{"compound": "polar orthorhombic (Pca21) HfO2 with La on 12.5% of the cation sites and compensating vacancies on 3.12% of the O sites", "system": "(001) film at 0% biaxial strain, one quasi-random Hf28La4O62 cell", "method": "HSE06 on r2SCAN+rVV10 geometries", "remark": "not checked against measurements", "calculated E_gap (counting any defect levels) [eV]": 5.45}